DFT results

Crystal  Symmetry  Method  Remark  Result
KLi2VO4  I-42m  r²SCAN0  -  theoretical smallest direct gap 6.746 eV
CsZnAs  P-6m2  vdW-DF3-opt2  without LO-TO splitting  highest zone-center phonon 227 cm⁻¹
InCu2Sn4  R-3m  r2SCAN  -  lowest optical phonon at the zone centre (negative if imaginary) 53.04 cm⁻¹
TiIr7  Fm-3m  PBEsol  -  density of states within about 0.2 eV of the Fermi level 0.615 states/eV per atom; shear modulus (Hill average) 232.9 GPa; Young's modulus (Hill average) 574.1 GPa; elastic constant C11 586.1 GPa; elastic constant C12 243.7 GPa; elastic constant C44 286.2 GPa